## monoclinic AgGeSbO5 (C2/c), N at the O position, frac. coords [0.11, 0.2, 0.62], Wyckoff symbol 8f
DFT-HSE06 results
transition level ε(0/-) measured from the VBM: 1.35 eV
transition level ε(0/-) measured down from the CBM: 0.76 eV

## beta-Ga2O3, complex of C at the O position and Li at an interstitial site
DFT-HSE06 results
remark: C_O–Li_i(+5) may not be converged; the host may rearrange around C_O–Li_i(+4); the host may rearrange around C_O–Li_i(+5)
transition level ε(5+/4+) measured from the VBM: 1.76 eV
transition level ε(5+/4+) measured down from the CBM: 2.42 eV

## orthorhombic AgInS2, Ni at the In position
DD-RSH-CAM results
transition level ε(0/-) measured from the VBM: 0.26 eV
transition level ε(0/-) measured down from the CBM: 1.86 eV

## wurtzite-derived MgGeN2, native N interstitial
DFT-HSE06 results
transition level ε(2+/+) measured from the VBM: 0.85 eV
transition level ε(2+/+) measured down from the CBM: 3.29 eV
transition level ε(+/0) measured from the VBM: 1.54 eV
transition level ε(+/0) measured down from the CBM: 2.60 eV
transition level ε(0/-) measured from the VBM: 2.83 eV
transition level ε(0/-) measured down from the CBM: 1.32 eV

## Li2TaNbO6 (R3), Li on Ta's site
DFT-HSE06 results
remark: further charges may be stable
transition level ε(3+/+) measured from the VBM: 0.81 eV
transition level ε(3+/+) measured down from the CBM: 4.34 eV
transition level ε(+/0) measured from the VBM: 1.73 eV
transition level ε(+/0) measured down from the CBM: 3.42 eV
transition level ε(0/4-) measured from the VBM: 2.10 eV
transition level ε(0/4-) measured down from the CBM: 3.05 eV

## α-Al2O3 (R-3c), Ca on Al's site next to Ca on Al's site
DFT-r2SCAN results
remark: the host may rearrange around Ca_Al–Ca_Al(+1)
transition level ε(+/0) measured from the VBM: 0.09 eV

## orthorhombic Mg2SiSe4 (Pnma), Se antisite on the Si site
DFT-HSE06 results
transition level ε(-/2-) measured from the VBM: 1.95 eV
transition level ε(-/2-) measured down from the CBM: 1.12 eV
transition level ε(2-/4-) measured from the VBM: 2.96 eV
transition level ε(2-/4-) measured down from the CBM: 0.11 eV

## tetragonal Sn2O(SO4) (P-42_1c), Cu at an interstitial site
r2SCAN with HSE06 band edges results
remark: further charges may be stable
transition level ε(2+/+) measured from the VBM: 1.05 eV
transition level ε(2+/+) measured down from the CBM: 3.54 eV
transition level ε(+/-) measured from the VBM: 2.99 eV
transition level ε(+/-) measured down from the CBM: 1.60 eV